Computed values

TiVO4 (P-421m), (100) surface, 9.1 Å film by GGA-PBEsol (remark: doubtful) -> work function 5.58 eV
β-BaZn2As2 (I4/mmm), (101) surface, 3.9 Å film by GGA-PBEsol -> valence band maximum below the vacuum level 4.01 eV